Q: What does rev-vdW-DF2 give for CH₃CH(CH₃)NCHCNCH(CH₃)CH₃ adsorbed on (100)-oriented CoSi with Co/Si termination after predeposition of 12.8 Si atoms/nm² (1.56 nm² cell)?
A: The smallest bond length between N of the adsorbate and Si of the surface is 1.79 Å, the smallest bond length between C of the adsorbate and Si of the surface is 1.90 Å, the longest C-C bond length in the adsorbate is 1.53 Å and the maximum C-N bond length within the adsorbate is 1.47 Å.

Task: estimate the rev-vdW-DF2 result for SiH₃N(CH₃)₂* on Si-terminated NiSi₂(111) precovered with 15.6 Si*/nm² (1.15 nm² cell) (remark: the surface itself rearranges; the layer rearranges into a lower form than its reference).
Answer: smallest bond length between N of the adsorbate and Si of the surface 1.98 Å, d(C–N) in the adsorbate 1.50 Å, d(N–Si) in the adsorbate 1.84 Å and maximum Si-H bond length within the adsorbate 1.49 Å

Q: What does rev-vdW-DF2 give for NO adsorbed on N-precovered (5.4 nm⁻²) Si-terminated CoSi₂(111) (1.12 nm² cell) (remark: the surface itself rearranges; the layer rearranges into a higher form than its reference, and a lower one may exist; the layer has a lower arrangement that the search missed; may include a further rebuilding of the surface; the layer is metastable)?
A: The smallest bond length between N of the adsorbate and Si of the surface is 1.85 Å, the smallest bond length between N of the adsorbate and Co of the surface is 2.04 Å, the smallest bond length between O of the adsorbate and Si of the surface is 1.75 Å and the d(N–O) in the adsorbate is 1.47 Å.

Task: estimate the r2SCAN+rVV10 result for HNMe2 adsorbed on bare 4H-SiC(11-20) (coverage 0.93 per nm², intact).
Answer: shortest N_ads–Si_surf bond distance 1.94 Å, maximum change in C–N bond length upon adsorption 0.037 Å, maximum change in N–H bond length upon adsorption 0.016 Å and maximum change in C–H bond length upon adsorption -0.013 Å